Calculated properties

## Y2IrSi (Amm2, No. 38), -1% uniaxial strain along [001]
PBEsol results
lowest q = 0 optical phonon frequency ν_opt (minus sign if imaginary): 91.29 cm⁻¹

## InGaAlP3 (Cm, No. 8)
PET-OMAD-S+D3(BJ) (machine-learned potential) results
modulus of rigidity (Hill average): 36.91 GPa
Young's modulus (Voigt–Reuss–Hill average): 96.05 GPa
Voigt-Reuss-Hill Poisson ratio ν_VRH: 0.301
Vickers hardness H_V from an empirical formula: 5.573 GPa
longitudinal sound speed in the polycrystalline material: 5.721 km s⁻¹
aggregate shear-wave velocity V_S: 3.052 km s⁻¹

## As4SiS8 (F-43m, No. 216)
r2SCAN+D4 results
ε_s: 26.5

## Mn2Fe2Ni (I4mm, No. 107)
PBEsol+DMFT results
maximum PM-phase persistent d-shell moment: 3.601 μB
max. instantaneous d moment: 3.743 μB

## Rb2NaIrCl6 (Fm-3m)
r2SCAN results
lattice parameter along the a axis: 10.14 Å
density ρ: 3.812 g/cm3
average nearest-neighbor distance: 2.640 Å
Rb–neighbour distance averaged over the 12 closest atoms: 3.591 Å

## BaSrGa4O8 (F-43m, No. 216)
PBEsol results
electron effective mass m*: 0.28 m_e

## ordered SrS0.25Se0.75 (Cmmm, No. 65)
PET-OMat-S (machine-learned potential) results
modulus of rigidity (Hill average): 28.28 GPa
Young's modulus (Voigt–Reuss–Hill average): 69.41 GPa
Voigt-Reuss-Hill Poisson ratio ν_VRH: 0.227
longitudinal sound speed in the polycrystalline material: 4.354 km s⁻¹
aggregate shear-wave velocity V_S: 2.587 km s⁻¹
Θ_D (elastic): 273.2 K

## CoAu3 (P4/mmm)
r2SCAN results
remark: not the ground state
magnetic moment: 0.53 μB per atom

## Ta3In (P4/mmm, No. 123)
LDA results
lowest q = 0 optical phonon frequency ν_opt (minus sign if imaginary): 110.0 cm⁻¹

## B3Al2As4Sb (R3m, No. 160)
HSE06 results
remark: without LO-TO splitting
highest-frequency Γ mode without LO–TO splitting: 680 cm⁻¹

## HfTa2C2 (Immm, No. 71)
HSE06 results
DOS near E_F (about ±0.2 eV): 0.241 states/eV per atom
modulus of rigidity (Hill average): 155.2 GPa
Young's modulus (Voigt–Reuss–Hill average): 380.3 GPa
Voigt-Reuss-Hill Poisson ratio ν_VRH: 0.225
longitudinal sound speed in the polycrystalline material: 5.647 km s⁻¹
aggregate shear-wave velocity V_S: 3.363 km s⁻¹

## Ag2CdGeS4 (I-4, No. 82)
r2SCAN+rVV10 results
remark: doubtful: it includes the strain energy of another functional's geometry
formation energy from the elements: -0.48 eV atom⁻¹